We ran PBEsol on AgAlKFrCl$_{6}$ in F-43m, #216 (remark: doubtful) and found that its hole effective mass (harmonic mean over directions) is 1.007 m_e.
When MgSc2SiSe6 in R-3 is calculated with mBJ, the hole effective mass (harmonic mean over directions) is 0.335 m_e.
We ran r²SCAN+rVV10 on C$_{3}$H$_{6}$MoN$_{2}$O$_{6}$ in P2$_{1}$/m, #11 (pressure: 4.5 GPa) (remark: doubtful) and found that its hole effective mass (harmonic mean over directions) is 2.594 m_e.
When silicon(IV) oxide in P6$_{3}$22, #182 (-2.4% [0001] uniaxial strain, lateral dimensions fixed) is calculated with r2SCAN, the hole effective mass (harmonic mean over directions) is 1.645 m_e, the E(ε) − E(0) is 7.681 meV/atom and the axial stress under uniaxial loading (tensile positive) is -6.101 GPa.
When Cd$_{3}$Pb$_{3}$SSe$_{5}$ in P3m1, #156 is calculated with LDA, the hole effective mass (harmonic mean over directions) is 0.955 m_e.
We ran r2SCAN on TaScBa$_{2}$O$_{6}$ in P4/mmm, #123 (remark: doubtful) and found that its hole effective mass (harmonic mean over directions) is 1.700 m_e.
We ran LDA on MgAg2SiTe4 in I-42m (under uniaxial strain of -1.5% in the [110] direction, other dimensions fixed) and found that its hole effective mass (harmonic mean over directions) is 0.209 m_e.
When C6H18BGaO in P21/c (at 1 GPa) is calculated with r²SCAN+D3(BJ), the hole effective mass (harmonic mean over directions) is 3.674 m_e.
When elemental sulfur in C2/c, #15 (under +1.5% shear between [010] and [001]) is calculated with rev-vdW-DF2, the hole effective mass (harmonic mean over directions) is 0.395 m_e, the E(ε) − E(0) is 0.217 meV/atom and the shear stress is 0.189 GPa.
We ran LDA on carbon bisulfide in P4$_{2}$/mnm, #136 (pressure: 2 GPa) (remark: doubtful) and found that its hole effective mass (harmonic mean over directions) is 0.652 m_e.
When Sn$_{2}$PbSrO$_{6}$ in P4/nbm, #125 is calculated with PBEsol, the hole effective mass (harmonic mean over directions) is 1.276 m_e and the energy relative to the ordered I-42m structure is 1.408 meV/atom.
When scheelite-type lutetium vanadate (+1.6% equibiaxial strain in (001)) is calculated with mTASK (remark: doubtful), the hole effective mass (harmonic mean over directions) is 2.656 m_e.
When Y2S2Te in P-3m1 is calculated with PBEsol, the hole effective mass (harmonic mean over directions) is 0.355 m_e, the G$_{VRH}$ is 24.90 GPa, the polycrystalline Young's modulus (Hill) is 66.41 GPa, the elastic constant C$_{11}$ is 93.63 GPa and the elastic constant C$_{12}$ is 59.31 GPa.
We ran SCAN on Ag$_{3}$P$_{11}$ in Cm, #8 (-4.5% equibiaxial strain in (001)) and found that its hole effective mass (harmonic mean over directions) is 0.355 m_e.
When a sheet of ordered PbS$_{0.5}$Se$_{0.5}$ (biaxial in-plane strain ε = +1.6%) is calculated with r2SCAN (remark: doubtful), the hole effective mass (harmonic mean over directions) is 0.282 m_e.
When Mg2Zn3S2Se3 in Imm2 (+1% biaxial strain in the (010) plane) is calculated with PBEsol, the hole effective mass (harmonic mean over directions) is 0.420 m_e, the E(ε) − E(0) is 1.538 meV/atom and the avg. in-plane stress (+ = tension) is 1.096 GPa.
When zirconium disulphide in P6$_{3}$mc, #186 (-0.5% equibiaxial strain in (0001)) is calculated with rev-vdW-DF2, the hole effective mass (harmonic mean over directions) is 0.748 m_e, the E(ε) − E(0) is 0.646 meV/atom and the avg. in-plane stress (+ = tension) is -0.789 GPa.
We ran r²SCAN+D3(BJ) on PtHf$_{2}$S$_{2}$Se$_{4}$ in Cm, #8 (uniaxial strain ε = +1% along [001]) (remark: doubtful) and found that its hole effective mass (harmonic mean over directions) is 0.420 m_e.
We ran PBEsol on Ag$_{2}$SiS$_{3}$ in P2$_{1}$/c, #14 (+2% equibiaxial strain in (001)) and found that its hole effective mass (harmonic mean over directions) is 2.217 m_e, its E(ε) − E(0) is 2.897 meV/atom and its avg. in-plane stress (+ = tension) is 1.157 GPa.
We ran r2SCAN on Pb2TiSnO6 in Fm-3m and found that its hole effective mass (harmonic mean over directions) is 0.574 m_e.
When CH$_{6}$BF$_{4}$N$_{3}$ in R3m, #160 is calculated with HISS (remark: doubtful), the hole effective mass (harmonic mean over directions) is 3.946 m_e.
We ran WC+SOC on Zn$_{3}$Se$_{2}$Te in I-4m2, #119 (+3% [100] uniaxial strain, lateral dimensions fixed) and found that its hole effective mass (harmonic mean over directions) is 0.128 m_e.
We ran rev-vdW-DF2 on tantalum(V) oxide in P-1, #2 (cell parameters taken from V$_{2}$O$_{5}$) (remark: doubtful) and found that its hole effective mass (harmonic mean over directions) is 1.933 m_e.
When ScY$_{3}$O$_{6}$ in R3, #146 (uniaxial strain ε = -1.6% along [0001]) is calculated with HSE06 (remark: doubtful), the hole effective mass (harmonic mean over directions) is 2.247 m_e.